Calculated properties

With vdW-DF2, we obtain for CuSnO2 in P4mm, No. 99 a lowest zone-centre optic mode frequency (negative when imaginary) of 141.9 1/cm. With DFT (PBEsol), we obtain for MgCdZn2O4 in Cm a lattice parameter a of 12.14 Å, a length of lattice vector b of 3.326 Å, a c lattice constant of 5.785 Å, a calculated density of 5.343 g cm⁻³, an average nearest-neighbor distance of 1.994 Å and a β (conventional cell) of 118.1 °.